{"formula": "BiMoN3", "sg": "Pmc21, orthorhombic", "xc": "r²SCAN", "remark": "without LO-TO splitting", "highest phonon wavenumber at q = 0 (without LO–TO splitting) [1/cm]": 918}
{"formula": "MgTiAuZn", "sg": "F-43m", "xc": "LDA", "remark": "without LO-TO splitting", "highest phonon wavenumber at q = 0 (without LO–TO splitting) [1/cm]": 295}
{"formula": "Mg4Si3GeN8", "sg": "P1", "case": "+2.4% uniaxial strain along [010], other dimensions held", "xc": "PBEsol", "remark": "without LO-TO splitting", "highest phonon wavenumber at q = 0 (without LO–TO splitting) [1/cm]": 903}
{"formula": "Zn3CdSSe2Te", "sg": "P1, triclinic", "case": "+1.6% [001] uniaxial strain", "xc": "r²SCAN", "remark": "without LO-TO splitting", "highest phonon wavenumber at q = 0 (without LO–TO splitting) [1/cm]": 284}